DFT results

r²SCAN+rVV10 predicts that one Ar atom in vitreous La₂Si₂O₇ (at one cell's bottleneck, in a ring of 2 La, 4 Si and 6 O atoms, centred 1.58 Å from the nearest atom of the undisturbed glass, closest contact Ar to Si 2.64 Å) (remark: a learned potential made the glass; bonds of the glass change; one of the path's saddles is unconfirmed, so the barrier may be too low) has a length of the diffusive jump over the energy barrier of 4.7 angstrom, a max. net displacement of a matrix atom in the diffusion jump of 1.7 angstrom, a saddle-point energy of that single hop relative to its higher-energy endpoint (lower-precision settings) of 0.17 eV and a hopping barrier for that one jump from its deeper minimum, using coarser settings of 3.05 eV.
transition-state theory on RPBE with PBEsol's prefactor gives one adsorbed Ni atom on an Pd(100) substrate (remark: the same calculation in r2SCAN+rVV10 missed its lab check on barriers; the slab's magnetism may be an artefact; the prefactor is assumed, and may be tenfold off) a rate per path of the adatom exchange mechanism with a surface-layer atom at 25 °C of 1500 s⁻¹, a rate per path of the adatom exchange mechanism with a surface-layer atom at 100 °C of 120000 s⁻¹, a rate per path of the adatom exchange mechanism with a surface-layer atom at 250 °C of 1.7e+07 s⁻¹ and a rate per path of the adatom exchange mechanism with a surface-layer atom at 400 °C of 2.6e+08 s⁻¹.
rev-vdW-DF2 with HSE06 band edges predicts that the point defect Si_Te in Mg₃CdTe₄ (No. 215) (an ordered alloy, with the pure elements as reservoirs) (remark: not checked against measurements) has an energy of defect formation with the Fermi level at the gap centre of 3.89 eV and an energetically most favorable charge state, Fermi level halfway between VBM and CBM of -1 e.
r²SCAN+rVV10 gives a shorted capacitor of polar (Pca21) Hf0.5Zr0.5O2 (001) between N-ended TiN(111) electrodes (8 cation planes thick, ordered alloy, rock-salt TiN strained to fit the film, abrupt single-domain model, polarization counted from cubic fluorite, with 1 O added for each outermost cation at its top interface, polarized toward the top interface, at the interface that the polarization points away from) (remark: not checked against measurements; an electrode reconstructed) a distance between the film's outermost cation plane and the first electrode plane of 3.60 angstrom, an intralayer buckling of the electrode's 1st layer of 0.24 angstrom, a total Bader charge in the interface-side half of the electrode slab of 2.38 e/nm², a mean Bader charge on the outermost oxygen atoms of the film of -1.29 e and a Δz_max of the film's O beyond its outermost cations of 1.30 angstrom.
LAK on r²SCAN geometries gives S-doped InAlP₂ (P4̅m2), 1.56% S_P, 3.4×10²⁰ cm⁻³ (ordered alloy, periodic array of neutral dopants, at the undoped r2SCAN lattice, no spin-orbit coupling) (remark: not checked against measurements) a VBM shift upon doping, with host-core alignment of -0.023 eV, a Bloch character retained by the valence band edge of 98 %, a S character of the VBM of 0.3 %, a doping-induced conduction band edge shift (aligned at the host cores) of -0.040 eV, a spectral weight retained by the conduction band edge of 87 % and a S share of the CB edge of 3.0 %.
r²SCAN gives cleavage through a sheet of Bi on Rh sites in the (111) plane of Rh (Fm-3m) (4.0 Bi per nm² or 1 per 4 primitive cells of the plane, neutral cell, cut between atomic planes 2.19 Å apart) an energy per unit area to pull the two halves far apart without relaxation of 3.444 J/m2.
r²SCAN on HSE06 geometries predicts that the Hf_Al–V_O complex in theta-aluminum(III) oxide (No. 12) (charge 0, spin 1/2, on the Al site with 6 O at a mean 1.93 Å and the O site with 3 Al at a mean 1.79 Å, about Cs symmetry, nucleus: O with 3 Al at 1.74 to 1.87 Å, 3.34 Å from the atom with the most spin, mean of 2 alike) (remark: in a test radical the isotropic part was over 25% off the all-electron value) has a ¹⁷O Fermi contact term of -41.0 MHz and a ¹⁷O anisotropic hfi parameter (A∥ − a)/2 of -4.41 MHz.
PBEsol on r²SCAN geometries predicts that one impact of a neutral 50 eV Ar atom on bare α-quartz SiO2(0001), closed by siloxane bridges (incident along the normal, on a line that passes 1.66 Å from O at the top and 1.59 Å from O 0.2 Å below the top, slab at 0 K) (remark: not checked against measurements; a longer run might end differently; one trajectory, not a mean) has a ΔE_final of the relaxed Ar-holding slab and everything that left it, at rest, relative to the untouched slab plus free Ar of 2.07 eV.
LAK on r²SCAN geometries gives rutile GeO₂ (P42/mnm) with a 2.08% Ce fraction on the Ge sublattice (7.5×10²⁰ cm⁻³) (periodic array of neutral dopants, at the undoped r2SCAN lattice, site symmetry mmm, no spin-orbit coupling) (remark: not checked against measurements; another form is close in energy, and other methods may prefer it) a relative conduction band velocity at E_F assuming one electron per dopant (doped over undoped, with the dopant-array band-folding correction) of 0.96, a spectral weight of the unfolded conduction band at the level corresponding to one electron per dopant of 86 %, a site-projected CB weight on Ce (at the filling level for 1 electron/dopant) of 3.4 % and a projected weight of the undoped conduction band on the atom to be replaced, at the level one electron per dopant would reach of 1.2 %.
PBEsol gives Ni at the Σ11 (113)[1-10] symmetric tilt grain boundary in bcc Mo (one solute atom per 0.99 nm²) (remark: only its sign in r2SCAN was checked against measurements) a Rice-Wang change in work of separation per solute atom, solute at its most stable site on either fracture surface (negative if embrittling) of -0.02 eV.
HSE06 ΔSCF on r²SCAN+rVV10 geometries gives a surface Zn atom (bonded to 3 O, and to S of the adsorbate; 1.4 Å below the adsorbate-free surface's top heavy atom) beside reacted EtSH (split into C2H5S (on Zn) and H2O (with OH from the slab, with no bond to the surface)) on wurtzite ZnO(101̄0) hydroxylated to 3.0 terminal and 3.0 bridging OH plus 3.0 adsorbed H₂O per nm² (coverage 0.75 per nm²) (remark: its lab check passed, but had no case like this; other products may be lower) a Zn 2p3/2 core-level shift with respect to the substrate line of 0.01 eV.
r²SCAN predicts that Pd substituting for Al at the (211) twin boundary in θ-CuAl2 (substituting for Al 1.5 Å from the boundary plane, one solute atom per 0.74 nm²) (remark: not checked against measurements) has an energy change on moving the solute from a substitutional site in bulk CuAl₂ to the segregation site of -0.44 eV.
ωB97X-D3(BJ) gives the product complex (PC) for the silylation InF₃(g) + Si₂Cl₆(g) → In(SiCl₃)F₂(g) + SiCl₃F(g) (singlet) an entropy minus the summed entropies of the isolated reactants, all at 1 bar and 298 K of -151.3 J/(mol K) and a net charge of the first reactant fragment from Hirshfeld population analysis of -0.27 e.
PBEsol gives wurtzite AlN with Mg on 4.17% of the cation sites and Ge on 4.17% of the cation sites (stress-free, one quasi-random Al44Mg2Ge2N48 cell, uniform polarization reversal through the layered hexagonal structure) (remark: the same calculation in r2SCAN+rVV10 missed its lab check; real films switch at far lower fields) an ideal coercive field from the steepest point of the switching energy profile, forward of 28.3 MV/cm and an E_c (intrinsic, max. path slope, backward) of 28.3 MV/cm.
LAK on r²SCAN geometries predicts that an O atom (bonded to 4 In; 3.05 Å from the defect) at interstitial H (charge +1; as a hydroxyl; nearest metals In at 2.4 Å, In at 2.7 Å, In at 2.8 Å, In at 2.9 Å and In at 3.7 Å) in amorphous-phase In₂O₃ (remark: such values missed their lab check; a learned potential made the glass) has a ¹⁷O NMR quadrupolar coupling parameter C_Q of -3.84 MHz.
r²SCAN gives one impact of a neutral 50 eV Ar atom on freestanding 1L h-BN (incident at 30° from the normal, on a line that passes 1.01 Å from N at the top and 0.24 Å from B at the top, slab at 0 K) (remark: not checked against measurements; one trajectory, not a mean) a post-impact energy of the relaxed slab and all species leaving it, kinetic energy excluded, with respect to the original slab and the isolated projectile of 16.34 eV.
PBEsol on HSE06 geometries predicts that Ta on Hf's site next to Y on Zr's site in HfZrO4 (Pc) (polar orthorhombic phase, Hf and Zr in alternate (001) planes, charge -1, spin 1/2, about C1 symmetry, nucleus: O with 1 Ta at 2.04 Å, 1 Zr at 2.14 Å and 1 Hf at 2.16 Å, 2.04 Å from the atom with the most spin) has a ¹⁷O Fermi contact term of 3.99 MHz, a ¹⁷O anisotropic hfi parameter (A∥ − a)/2 of -2.86 MHz, an e²qQ/h for ¹⁷O of 2.20 MHz and a ∫(ρ↑ − ρ↓) dV over the atom's Voronoi cell of 0.037 electrons.
DD-PBE0 on HSE06 geometries gives the Al_C–Sn_C complex in diamond (carbon) (charge 0, spin 1/2, about Cs symmetry, nucleus: C with 4 C at 1.52 to 1.55 Å, 4.19 Å from the atom with the most spin) a ¹³C isotropic hyperfine parameter a_iso of 14.4 MHz, a dipolar part of the ¹³C hyperfine interaction, (A∥ − A_iso)/2 of 1.15 MHz and a ∫(ρ↑ − ρ↓) dV over the atom's Voronoi cell of 0.010 electrons.
HSE06 gives Mn on Ga's site next to interstitial Be in wurtzite GaN (P63mc) (charge +2, spin 2, about Cs symmetry, nucleus: Mn with 4 N at 1.93 to 2.21 Å, part of the defect and with the most spin) (remark: transition-metal guests' couplings missed their lab check; the orbital term is left out, and may be large) an isotropic hyperfine constant a of ⁵⁵Mn of -81.3 MHz and a ⁵⁵Mn anisotropic hyperfine coupling b (A∥ = a + 2b) of -22.1 MHz.
LC-ωPBE-D3(BJ)/SMD//B3LYP-D4 predicts that Cd–Se bond oxidation in Cd(OH)(H₂O)₂-SeH (CdSe cluster model) by aqueous Br₂ (3 further explicit waters, etchant at 1 mol/L, multistep oxidation) (remark: this method missed its lab check; the change with temperature is unreliable; rough, as its top isn't a saddle; the metal has fewer neighbors than in many solids, so may react far more easily than its film; the metal may hold too few waters; ωB97M-V's barriers on metals are below measured ones) has a lg(k/s⁻¹) per bond from Eyring theory at 80 °C and c(etchant) = 1 mol/L of 9.7.
HISS predicts that C on O's site near the interface of amorphous HfO2 on amorphous InGa3Zn2O8 (0.1 Å into the amorphous HfO2 from interface 1) (remark: one site in one model; one charge is only metastable; includes a wider rearrangement of the stack; its depth differs with its charge; the same calculation in HSE06 missed its lab check) has a trap energy E_T − E_V for the +6/+2 transition, with respect to the a-InGa₃Zn₂O₈ valence band of 4.06 eV, a trap energy E_T − E_V for the +4/+3 transition, with respect to the a-InGa₃Zn₂O₈ valence band of 4.99 eV, a trap energy E_T − E_V for the +2/+1 transition, with respect to the a-InGa₃Zn₂O₈ valence band of 4.34 eV and a trap energy E_T − E_V for the +2/-2 transition, with respect to the a-InGa₃Zn₂O₈ valence band of 4.21 eV.
rev-vdW-DF2 predicts that an ordered monolayer of the phosphonic acid C6H6F9O3P (R-PO(OH)2 → RPO3H* + ½ H2, R = 1H,1H,2H,2H-perfluorohexyl) on bare Ag(111) (2.32 molecules per nm², 1 per cell) (remark: not checked against measurements) has a reaction energy per molecule relative to the uncoated surface and gas-phase molecules (negative = favorable) of -1.43 eV, an area-normalised energy of reaction between the uncoated substrate and the vapour (negative when exothermic) of -3.3 eV/nm² and a surface work function prior to functionalisation of 4.78 eV.
r²SCAN+rVV10 gives the etch step F2(g) → 2 F (together on its neighbour Si), with the surface's Ge-Si and Si-H parted, and Ge-H formed (the first reaction of F2 near the Ge-Si dimer bond of (*Si)2(*SiH)GeH) on Si₀.₅Ge₀.₅(100)-(2×1) with its dimer atoms each bearing one H (at a site where one Ge atom starts bonded to H at 1.54, Si at 2.40, Si at 2.41, Si at 2.44 Å, 1.22 nm² cell) (remark: one random arrangement of the alloy; other bonds change too) a zero-point correction to ΔE_r, infinitely separated reactants to product of 0.06 eV.
r²SCAN+rVV10 predicts that a gain peak (mostly the C-O stretch of CO bonded to Ru) in the infrared difference spectrum (after less before, reacting groups only, field normal to the surface, 20 cm-1 line width) of the step Ni(CO)4 → Ni(CO)3* + CO* on clean Ru(0001) surface (1.0 nm² cell) (remark: such values missed their lab check in r2SCAN+rVV10; the product may have lower forms) has a harmonic normal-mode frequency of 2027 1/cm.
r²SCAN+rVV10 predicts that the band of the Hf-Cl stretch of Cl bonded to Hf (the lower in wavenumber of 2 such; one mode per cell) at the reacting site after the step O-H* + HfCl4 → O-HfCl3* + HCl on 2×1-reconstructed (100) face of germanium with each row consisting of identically oriented OH–Ge–Ge–H dimers (1.3 nm² cell) (remark: not checked against measurements; the product may have lower forms) has an IR intensity per cell from the dynamic dipole normal to the surface of 0.8 km/mol.
DD-PBE0 on r²SCAN geometries gives an extra Rh atom in silicon-rich hydrogenated amorphous silicon nitride (SiN:H) with 13% H (charge 0, mean over cells' lowest sites) (remark: not checked against measurements; the glass is a bond-switching model) a solution energy (atomic Rh reference) of -4.15 eV.
HSE06 gives a regular Ga-O bond near the interface of SiO2 on the polar faces of GaN (0.0 Å into the GaN from interface 1, the Ga face, (0001), of GaN against SiO2, total charge 0, reaction: among the atoms of Ga-O + HF, a step that breaks Ga-O, Ga-F and O-H and forms Ga-F, Ga-O and O-H) (remark: one path at one site in one model; a more direct path may be much lower; not checked against measurements) a relative energy of the transition state (zero: separated neutral site and HF gas molecule) of -0.40 eV.
r²SCAN ΔSCF predicts that a Ga atom (neighbours O at 1.82, 1.87, 1.94, 1.95 and 2.05 Å; nearest metal Ga at 2.85 Å; 3.02 Å from the defect) at an O vacancy (charge +2; the missing O was bonded to 3 Ga; nearest metals Ga at 2.6 Å, Ga at 2.7 Å, Ga at 2.8 Å, Ga at 3.0 Å and Ga at 3.4 Å) in amorphous GaZnO_x (Ga/Zn = 5/1) (remark: not checked against measurements; a learned potential made the glass; without the cell's charged background, about 0.2 eV higher per unit of positive charge) has a Ga 2p core-level shift (CLS) from the mean Ga binding energy in the pristine film of -0.18 eV.
HSE06 gives wurtzite GaN:Ca (18.8% of cation sites) with compensating N vacancies (6.25% of N sites) (stress-free, one quasi-random Ga39Ca9N45 cell, single domain) (remark: not checked against measurements) a stiffness coefficient C11 of 236 GPa, a stiffness coefficient C12 of 101 GPa, a stiffness coefficient C13 of 82 GPa, a stiffness coefficient C33 of 240 GPa and a stiffness coefficient C44 of 66 GPa.
RPBE on rescaled r²SCAN geometries gives a single Ar atom inserted into amorphous Ru₅₀Ta₅₀ (in one cell, at the highest saddle of the easiest endless path, with nearby atoms Ta 2.51, Ta 2.60, Ru 2.66, Ta 2.80, Ru 2.93, Ta 3.19 Å away, without zero-point energy) (remark: not checked against measurements; for H in metallic glasses such barriers are mostly above the measured ones; a learned potential made the glass) a permeation barrier per Ar atom with respect to Ar gas of 9.16 eV.
rev-vdW-DF2 gives the reaction Hf(NH2)Cp2Cl2* → HfCp2(NH)Cl2* + H* on Hf/N-terminated HfN(100) a stretched N-H bond length in the TS geometry (bond breaking) of 1.37 angstrom, an absolute value of the transition-state imaginary frequency, frozen slab of 1405 1/cm, a Q_ads^TS (Bader, net) of -1.85 e and a change in forward activation energy on including zero-point energy of -0.13 eV.
TASK on r²SCAN+rVV10 geometries gives a shorted capacitor of polar (Pca21) Hf0.5Zr0.5O2 (001) between Si-ended CoSi2(001) electrodes (8 cation planes thick, ordered alloy, fluorite-type CoSi2 strained to fit the film, abrupt single-domain model, polarization counted from cubic fluorite, with 1/2 O added and 1/2 H added for each outermost cation at its top interface) (remark: not checked against measurements; the electrode is strained by up to 5.1%; an electrode reconstructed; electrons in the film probably pin an interface's barrier; such voltages were far off in lab checks, mostly with the wrong sign) a built-in bias V_bi (TE minus BE electron barrier, D = 0) of -0.17 V.